At the DFT (PBEsol) level, the point defect Y_Ba in BaMg2Si3Zn2 in P-4m2 (1 out of 4) shows an average DOS within approximately ±0.4 eV of the Fermi level of 0.210 states/eV per atom. At the PET-MAD-S 1.6 (machine-learned potential) level, the neutral point defect V_Pt in FePtSi4 in R-3m (24-atom host supercell, chemical potentials taken from the elemental phases) shows a defect formation enthalpy ΔHf of 3.54 eV.